* Pt3NiSi4 in Pm: PET-OMat-S (machine-learned potential) shear modulus (Hill average) 64.34 GPa, Young's modulus (Hill average) 171.4 GPa